First-principles data

crystal & case & theory & remark & result \\
\hline
chlorinated monoclinic HfO2(-111), with 2.3 terminal Cl and 6.9 bridging Cl per nm² & recoil ejection of O from the surface, kick 50° from the outward normal at a random open azimuth to the O atom, which has 3 O-Hf bonds to the surface and lies 2.20 Å below the highest atom, 1.31 nm² cell at 0 K & RPBE on r²SCAN geometries & not checked against measurements & energy to remove a neutral O atom to infinity without relaxation 8.32 eV \\
Si(111), with one H on each top Si atom, then modified (added H: 10.4 per nm²) & recoil ejection of H from the surface, kick along the outward normal to the H atom, which has 1 H-Si bond to the surface and is outermost, 1.15 nm² cell at 0 K & RPBE on r²SCAN geometries & the same calculation in r2SCAN missed its lab check on differences between elements' cohesive energies & energy to remove a neutral H atom to infinity without relaxation 3.52 eV \\
WSe$_{2}$ monolayer & recoil ejection of Se from the surface, kick 50° from the outward normal at a random open azimuth to the outermost Se, which has 3 Se-W bonds to the surface, 1.51 nm² cell at 0 K & r²SCAN+rVV10 on r²SCAN geometries & not checked against measurements & energy to remove a neutral Se atom to infinity without relaxation 6.07 eV \\
rearranged form of fluorinated β-Ga2O3(010), with terminal F and bridging F & recoil ejection of O from the surface, primary knock-on atom O, 1.75 Å deeper than the outermost atom, 3 O–Ga bonds to the slab, directed along the normal toward vacuum, 1.37 nm² cell, 0 K & r²SCAN+rVV10 on r²SCAN geometries & not checked against measurements & energy to remove a neutral O atom to infinity without relaxation 8.09 eV \\
rearranged form of hydroxylated hexagonal La2O3(0001), with OH & recoil ejection of OH from the surface, T = 0 K, supercell area 1.20 nm², outward normal recoil of the whole OH species, with its O atom 0.76 Å deeper than the topmost atom and 2 O–La bonds to the surface & HSE06 on r²SCAN geometries & not checked against measurements & frozen-geometry removal energy E$_{rem}$ of neutral OH 5.45 eV \\
O/Al(110) at a coverage of 13.3 atoms/nm² & recoil ejection of O from the surface, PKA: outermost O with 2 O–Al bonds to the surface, direction: outward normal, cell: 0.90 nm², temperature: 0 K & RPBE on r²SCAN geometries & the same calculation in r2SCAN missed its lab check on differences between elements' cohesive energies & energy to remove a neutral O atom to infinity without relaxation 8.41 eV \\
α-cristobalite SiO$_{2}$(101) with a single-silanol density of 4.9 nm⁻², plus 0.6 HCl/nm² & recoil ejection of H2O from the surface, centre-of-mass kick of H$_{2}$O away from the surface along its normal, not covalently bonded, O lying 0.34 Å below the highest atom, 1.63 nm² cell, 0 K & r²SCAN+rVV10 on r²SCAN geometries & not checked against measurements & frozen-geometry removal energy E$_{rem}$ of neutral H$_{2}$O 0.78 eV \\
initially bare cubic TaN(100), then modified (added F: 7.8 per nm²) & recoil ejection of F from the surface, kick along the outward normal to the F atom, which has 1 F-Ta bond to the surface and is outermost, 0.77 nm² cell at 0 K & PBEsol on r²SCAN geometries & not checked against measurements & energy to remove a neutral F atom to infinity without relaxation 6.11 eV \\
F-substituted monolayer MoS$_{2}$ (8.6 F per nm² on S sites) & recoil ejection of MoF from the surface, Mo at z$_{top}$ − 1.90 Å (z$_{top}$ = highest atom), MoF kicked as one unit along the outward normal with its shared ligands, bonded to the surface via 3 Mo-S, 2 Mo-F and 2 F-Mo, A = 1.40 nm², T = 0 K & RPBE on r²SCAN geometries & not checked against measurements & frozen-geometry removal energy E$_{rem}$ of neutral MoF 8.41 eV \\
F-modified MgO(100) (O → 2 F, 5.7 per nm²), initially bare & recoil ejection of MgF from the surface, Mg at z$_{top}$ − 0.16 Å (z$_{top}$ = highest atom), MgF kicked as one unit along the outward normal with its shared ligands, bonded to the surface via 1 Mg-O, 3 Mg-F and 2 F-Mg, A = 1.41 nm², T = 0 K & HSE06 on r²SCAN geometries & not checked against measurements & frozen-geometry removal energy E$_{rem}$ of neutral MgF 10.10 eV \\
chlorinated rutile TiO2(110), with 2.6 terminal Cl and 2.6 bridging Cl per nm² & recoil ejection of Cl from the surface, kick along the outward normal to the Cl atom, which has 1 Cl-Ti bond to the surface and is outermost, 1.15 nm² cell at 0 K & PBEsol on r²SCAN geometries & not checked against measurements & energy to remove a neutral Cl atom to infinity without relaxation 4.28 eV \\
initially clean Ge(100)-p(2×2) (asymmetric dimers) with 1.6 HF/nm² added & recoil ejection of GeF from the surface, GeF recoiling as a unit along the outward normal, bound to the surface by 3 Ge–Ge bonds, its Ge initially 1.68 Å below the uppermost atom, 1.28 nm² supercell at 0 K & PBEsol on r²SCAN geometries & the same calculation in r2SCAN missed its lab check on differences between elements' cohesive energies & frozen-geometry removal energy E$_{rem}$ of neutral GeF 4.85 eV \\
(100)-oriented Si$_{0.5}$Ge$_{0.5}$ (2×1 reconstruction, starting termination of one H per dimer atom, subsequent HCl uptake of 2.4 nm⁻²) & recoil ejection of GeH2 from the surface, T = 0 K, supercell area 1.22 nm², outward normal recoil of the whole GeH$_{2}$ species, with its Ge atom 3.18 Å deeper than the topmost atom and 2 Ge–Si bonds to the surface & RPBE on r²SCAN geometries & not checked against measurements & frozen-geometry removal energy E$_{rem}$ of neutral GeH$_{2}$ 3.86 eV \\
clean monoclinic WO$_{3}$(001) surface & recoil ejection of WO from the surface, T = 0 K, supercell area 1.08 nm², outward normal recoil of the whole WO species, with its W atom 1.65 Å deeper than the topmost atom and 5 W–O bonds to the surface & r²SCAN+rVV10 on r²SCAN geometries & not checked against measurements & frozen-geometry removal energy E$_{rem}$ of neutral WO 19.85 eV \\
O-modified TiN(100) (N → 2 O, 1.4 per nm²), initially bare & recoil ejection of TiO2 from the surface, collective kick of the TiO$_{2}$ unit (shared ligands in) along the surface normal, outward, 4 Ti–N and 4 O–Ti bonds to the surface, Ti at −1.65 Å relative to the highest atom, 0.71 nm² cell, 0 K & PBEsol on r²SCAN geometries & not checked against measurements & frozen-geometry removal energy E$_{rem}$ of neutral TiO$_{2}$ 11.71 eV \\
initially bare Ru(0001), then modified (added O: 5.3 per nm²) & recoil ejection of O from the surface, kick along the outward normal to the O atom, which has 3 O-Ru bonds to the surface and is outermost, 0.76 nm² cell at 0 K & r²SCAN+rVV10 on r²SCAN geometries & the same calculation in r2SCAN missed its lab check on differences between elements' cohesive energies & energy to remove a neutral O atom to infinity without relaxation 5.50 eV \\
HCl-modified (6.9 nm⁻²) reconstructed a-InGaZnO$_{4}$ surface with OH & recoil ejection of ZnCl2 from the surface, T = 0 K, supercell area 1.16 nm², outward normal recoil of the whole ZnCl$_{2}$ species, with its Zn atom 2.13 Å deeper than the topmost atom and 2 Zn–Cl bonds to the surface & RPBE on r²SCAN geometries & not checked against measurements; a learned potential made the glass & frozen-geometry removal energy E$_{rem}$ of neutral ZnCl$_{2}$ 2.05 eV \\
α-Al$_{2}$O$_{3}$(0001) slab with O exchanged for 2 Cl at a density of 2.9 per nm², starting from the clean surface & recoil ejection of Cl from the surface, primary knock-on atom Cl, 0.24 Å deeper than the outermost atom, 2 Cl–Al bonds to the slab, directed along the normal toward vacuum, 1.37 nm² cell, 0 K & PBEsol on r²SCAN geometries & not checked against measurements & energy to remove a neutral Cl atom to infinity without relaxation 5.80 eV \\
clean GaN(10-10) & recoil ejection of N from the surface, PKA: outermost N with 3 N–Ga bonds to the surface, direction: outward normal, cell: 0.99 nm², temperature: 0 K & HSE06 on r²SCAN geometries & not checked against measurements & energy to remove a neutral N atom to infinity without relaxation 6.98 eV \\
N/Mo(100) at a coverage of 15.2 atoms/nm² & recoil ejection of N from the surface, PKA: outermost N with 3 N–Mo bonds to the surface, direction: outward normal, cell: 0.79 nm², temperature: 0 K & r²SCAN & this method missed its lab check on differences between elements' cohesive energies & energy to remove a neutral N atom to infinity without relaxation 7.80 eV \\
H/Cu(111) at a coverage of 1.5 atoms/nm² & recoil ejection of H from the surface, PKA: outermost H with 3 H–Cu bonds to the surface, direction: outward normal, cell: 0.66 nm², temperature: 0 K & RPBE on r²SCAN geometries & the same calculation in r2SCAN missed its lab check on differences between elements' cohesive energies & energy to remove a neutral H atom to infinity without relaxation 2.31 eV \\
fluorinated bixbyite In$_{2}$O$_{3}$(111) with 3.4 bridging F per nm² & recoil ejection of F from the surface, primary knock-on atom F, 0.32 Å deeper than the outermost atom, 3 F–In bonds to the slab, directed along the normal toward vacuum, 1.78 nm² cell, 0 K & RPBE on r²SCAN geometries & not checked against measurements & energy to remove a neutral F atom to infinity without relaxation 5.11 eV \\
clean InP(110) & recoil ejection of In from the surface, In atom held by 3 In-P bonds to the surface, 0.64 Å below the outermost atom, recoil direction 25° from the outward normal with random open azimuth, 1.47 nm² cell, 0 K & RPBE on r²SCAN geometries & not checked against measurements & energy to remove a neutral In atom to infinity without relaxation 5.15 eV \\
bare GaAs(110) & recoil ejection of As from the surface, kick 50° from the outward normal at a random open azimuth to the As atom, which has 3 As-Ga bonds to the surface and is outermost, 1.35 nm² cell at 0 K & r²SCAN & not checked against measurements & energy to remove a neutral As atom to infinity without relaxation 5.75 eV \\